First-principles data

crystal & space group & system & functional & remark & result \\
\hline
amorphous InGaZnO4 of low density (4.75 g/cm³) & - & O atom (bonded to 1 In and 2 Zn; 2.60 Å from the defect) at interstitial H (charge -1; as a hydroxyl; nearest metals Zn at 2.4 Å, Zn at 2.4 Å, Zn at 2.5 Å, Zn at 2.5 Å and Ga at 2.6 Å) & r²SCAN & not checked against measurements; a learned potential made the glass; it may ionize in a larger cell; metals trap two of the electrons, and in HSE06 such forms are almost never as stable as charge +1; without the cell's charged background, about 0.2 eV higher per unit of positive charge; with the core hole its sign may differ & O 1s binding energy shift without final-state effects, relative to the O average in the defect-free film -0.39 eV; initial-state ΔBE(O 1s) vs. the same atom without the defect -0.02 eV \\
WSi2 (tungsten disilicide) & I4/mmm, tetragonal & Ag diffusing by the vacancy mechanism, replacing silicon, with a silicon-site vacancy as its partner & RPBE on r²SCAN geometries & not checked against measurements; activation energies built on it missed their lab check & Em in the (001) plane 0.61 eV; Em (3D), upper bound 1.61 eV; highest saddle-point energy for solute jumps, relative to the most stable solute–vacancy pair 0.38 eV \\
O(2×2)/Ru(0001) surface with hcp-site O at 1/4 ML coverage & - & Cl atom (in a molecule with no bond to the surface; bonded to 2 F) of intact adsorbed ClF3, areal coverage of 0.99 per square nanometer & PBEsol ΔSCF on r²SCAN+rVV10 geometries & not checked against measurements; partly dissociated, with a bond stretched by over 18%; at best metastable, as a reacted form is lower; a charge-transfer final state, so the main line may lie higher & ΔBE(Cl 2p3/2) vs. Cl bonded to 3 F in gas-phase ClF3, after adding the work function Φ of the adsorbate-free surface -6.39 eV \\
gas-phase dissociation AlBr3(OMe2)⁻ (in loosely held pieces) → AlBr2(OMe2)⁻ + Br & - & - & ωB97M-V//ωB97X-D3(BJ) & not checked against measurements & reaction energy for dissociation at 0 K 3.03 eV \\
a-InGaZnO (In:Ga:Zn = 3:1:2) & - & O atom (neighbours In at 2.05 Å (which has 4 O), In at 2.13 Å (6 O), In at 2.16 Å (5 O); 2.76 Å from the defect) at an O vacancy (charge +1; the missing O was bonded to 2 In and 1 Ga; nearest metals In at 1.9 Å, In at 2.1 Å, Ga at 2.3 Å, In at 3.3 Å and In at 3.7 Å) & r²SCAN & a learned potential made the glass; it may ionize in a larger cell; this form is never the stable one in HSE06 & s contribution to the local spin moment in the PAW sphere 0.005 electrons; p spin population ρp inside the atom's PAW sphere 0.053 electrons \\
clean (001) surface of C54-TiSi2 & - & HfCl4 adsorbed on a full inhibitor layer of aniline (bound by aniline → C6H6N* + H*; 4.5 per nm²), less one molecule per cell,, simulation cell cross-section 1.57 nm² & optB88-vdW//r²SCAN+rVV10 & not checked against measurements; the slab has a lower form & molecular adsorption energy (negative if bound) -0.91 eV \\
gas-phase dissociation MnCpF⁻ → MnCp + F⁻ & - & - & ωB97M-V//ωB97X-D3(BJ) & not checked against measurements; a ground state's spin is unsure; the ion may have a lower form & reaction energy for dissociation at 0 K 2.38 eV \\
gaseous B(CF3)3 & - & name: tris(trifluoromethyl)borane & ωB97X-D3(BJ) & - & zero-point energy 1.294 eV \\
amorphous oxide of Ga and Zn in the atomic ratio 1:2 & - & O atom (bonded to 1 Ga and 3 Zn at 1.84 to 2.10 Å), quenched structure 1, no defects & LAK on r²SCAN geometries & such values missed their lab check; a learned potential made the glass & C_Q(¹⁷O) -1.82 MHz \\
layer of (001)-oriented m-HfO2 with an amorphous SiO2 underlayer & - & added Hf atom (bonded to 5 O at 1.91 to 2.16 Å; 1.4 Å into the amorphous SiO2 from the interface) at interstitial Hf (charge +4; 1.4 Å into the amorphous SiO2 from the interface) in a stack & PBEsol ΔSCF on HSE06 geometries & atoms' shifts narrowly missed their lab check; one small model of the interface; includes a wider rearrangement of the stack; atoms move off their sites; a final state kept from drawing electrons into an empty level; the frozen core made Hf's shifts 21% too large in test molecules; includes this model's interface dipole & Hf 4f core-level shift relative to the mean binding energy inside the defect-free monoclinic HfO2 1.79 eV; Hf 4f initial-state BE shift relative to the average for atoms inside pristine monoclinic HfO2 1.44 eV; final-state (screening) contribution to the Hf 4f binding-energy shift with respect to the mean peak position inside the monoclinic HfO2 without the defect 0.35 eV \\
gas-phase reaction CH3CH2OH + cyclo[OSiH2OSiH2] → CH3CH2OSiH2OSiH2OH & - & second reactant: a molecular model of a siloxane ring of two Si; surface modeled: silica & r²SCAN-D4//ωB97X-D3(BJ) & not checked against measurements & heat of reaction ΔH at 298 K -131.4 kJ mol⁻¹ \\
gas-phase dissociative electron attachment e⁻ + SiMe2(NC4H8) → SiMe2⁻ + NC4H8 & - & ligand: pyrrolidino & r²SCAN-D4//ωB97X-D3(BJ) & not checked against measurements & thermochemical threshold at 0 K 2.28 eV \\
one Cr atom on a free-standing trigonal-prismatic (1H) NbS2 monolayer missing one S atom from its upper face & - & landing site for approach from below & rev-vdW-DF2 & the spin state depends on the k-mesh & local magnetic moment on the Cr atom from Hirshfeld partitioning 2.78 μ_B; total magnetic moment 3.44 μ_B \\
the gas-phase reaction BH2(NHMe) → BH3 + HN=CH2 & - & - & PBE0-D3(BJ) & not checked against measurements & heat of reaction at 298 K (ΔH, negative if exothermic) 284.8 kJ mol⁻¹; reaction entropy at a temperature of 298 K and a pressure of 1 bar 147 J/(mol K) \\
ferromagnetic Co(0001) with one Co atom at a depth of 4.0 Å replaced by I & - & - & rev-vdW-DF2 & - & height of the iodine atom over the uppermost atoms of the pristine surface -3.92 Å; off-site relaxation distance of iodine 0.05 Å; minimum I–Co interatomic distance 2.55 Å; q_Bader(I) -0.10 e; change in the slab's magnetic moment -2.4 μB; maximum host-atom displacement Δr_max 0.20 Å \\
RhSi (rhodium silicide) & Pnma, orthorhombic & (102) surface plane, outer planes as cut: Rh/Si/RhSi/Si at depths of 0.0/0.6/0.9/1.3 Å, axes: 5.6 × 3.1 × 6.4 Å & optB88-vdW//rev-vdW-DF2 & not checked against measurements & surface energy per unit area 2.1 J/m2 \\
the gas-phase dissociative ionization e⁻ + n-C3F7OCH3 → CH3OCFCF2CF3⁺ + F + 2 e⁻ & - & parent molecule: heptafluoropropyl methyl ether & r²SCAN-D4//ωB97X-D3(BJ) & - & thermochemical threshold at 0 K 12.51 eV \\
gas-phase reaction La(NEt2)3 → La(NHEt)(NEt2)2 + C2H4 & - & - & CCSD(T)//PBE0-D3(BJ) & not checked against measurements & heat of reaction at 298 K (ΔH, negative if exothermic) 79.7 kJ mol⁻¹ \\
aqueous ligand exchange [Pd(H2O)4]²⁺ + Cl⁻ → [PdCl(H2O)3]⁺ + H2O & - & - & LC-ωPBE-D3(BJ)/SMD//B3LYP-D4 with no outer waters & the same calculation in ωB97M-V/SMD missed its lab check; the method's mean absolute error on like measurements is 8.8 log units & log10 of the stability constant at 25 °C 17.0 \\
polar Pca2₁ phase of Hf0.5Zr0.5O2 with 6.25 cat.% Sc and compensating vacancies on 1.56% of O sites & - & Hf15Zr15Sc2O63 SQS (one configuration), (001) film strained biaxially by +2%, collective polarization reversal with role reversal of polar and spacer layers & HSE06 on r²SCAN+rVV10 geometries & - & calculated bandgap energy (at the transition state) 5.1 eV \\
surface reaction CH3C(C)CH_ads → CH3CC_ads + CH_ads at the Al/Ni-terminated (110) surface of NiAl & - & - & harmonic transition-state theory on RPBE//rev-vdW-DF2 & - & log10 k_fwd (s⁻¹) at 200 °C 1.0; log10 k_fwd (s⁻¹) at 300 °C 3.2; log10 k_fwd (s⁻¹) at 400 °C 4.7; log₁₀(k_−1/s⁻¹), reverse step, per site with θ = 1 for each reacting adsorbate, T = 300 °C 3.8 \\
an N dangling bond (backed by three Ga) near the interface of SiO2 on the polar faces of GaN & - & 0.8 Å into the GaN from interface 2, the N face, (000-1), of GaN against SiO2, total charge 0, reaction: N• + H2 → N-H + H & r²SCAN+rVV10 & one path at one site in one model; not checked against measurements & apparent activation energy relative to the separated neutral dangling bond and gas-phase H2 0.50 eV; EFS relative to neutral DB + H2(g) -0.17 eV; reaction energy from isolated reactants to isolated products -0.23 eV \\
otherwise H-covered 4H-SiC(000-1) with bilayer steps & - & reaction N2(g) → N2* (addition to dangling bonds; one N atom bonds to each site) at an atom of a step's edge and the lower terrace's nearest (bare Si and bare C), 2.62 nm² cell & r²SCAN+rVV10 & - & zero-point energy correction to the activation energy from the adsorbed state -0.04 eV; ZPE contribution to the saddle-point energy relative to the separated reactants 0.03 eV; zero-point correction to ΔE_rxn, from the separated reactants to the product 0.09 eV \\
bare Ir(111) & - & O atom (bonded to Ru, and to Ir of the surface; one of 3 alike) of intact adsorbed RuO4, coverage 0.98 per nm² & RPBE ΔSCF on r²SCAN+rVV10 geometries & its lab check passed, but had no case like this; at best metastable, as a reacted form is lower & BE(O 1s) relative to the Fermi edge with single-line experimental calibration 529.20 eV \\